{"formula": "Ni₃Rh₄Ir", "sg": "#12", "xc": "r2SCAN", "elastic constant (C11) [GPa]": 415, "elastic constant (C12) [GPa]": 191, "elastic constant (C13) [GPa]": 138, "elastic constant (C22) [GPa]": 379, "elastic constant (C23) [GPa]": 194, "elastic constant (C33) [GPa]": 431}
{"formula": "La₂ScRhO₆", "sg": "#14", "xc": "r2SCAN", "electron effective mass [electron masses]": 1.20}
{"formula": "LaPt3Sn", "sg": "I4mm", "xc": "r2SCAN", "interband ε2 (3 eV)": 12, "interband ε2 (5 eV)": 6.4}
{"formula": "CoPtNpO₆", "sg": "#163", "xc": "r²SCAN+U", "nearest neighbours (Pt–O) [Å]": 2.02, "nearest neighbours (Np–O) [Å]": 2.08, "nearest neighbours (Co–O) [Å]": 2.10}
{"formula": "CaSc₂VO₆", "sg": "#1", "xc": "HSE06", "calculated least direct gap [eV]": 3.11}
{"formula": "ScTaRh₆", "sg": "#225", "xc": "r2SCAN", "interband ε2 (0.5 eV)": 42, "interband ε2 (0.75 eV)": 32, "interband ε2 (1 eV)": 49, "interband ε2 (1.25 eV)": 42, "interband ε2 (1.5 eV)": 51, "interband ε2 (2 eV)": 22}
{"formula": "SiSe", "sg": "C2", "xc": "HSE06", "calculated least direct gap [eV]": 0.72, "calculated band gap with spin-orbit coupling [eV]": 0.36, "calculated least direct gap with spin-orbit coupling [eV]": 0.72}
{"formula": "InCrF3", "sg": "C2/m", "xc": "HSE06", "calculated least direct gap [eV]": 1.60}